crystal  case  method  remark  electron affinity [eV]
PtS2  sheet, two layers, parallel, S over S  PBE+D3(BJ)  -  4.6
platinum diselenide  two-dimensional (2D) nanosheet, bilayer, parallel stacking, Se over Pt  PBE+D3(BJ)  -  4.5
WSSe  two-dimensional (2D) nanosheet, double layer, interlayer rotation 180°, Se at the S top site  PBE+D3(BJ)  doubtful  4.7
gallium selenide  two-dimensional (2D) nanosheet  PBE+D3(BJ)  -  3.8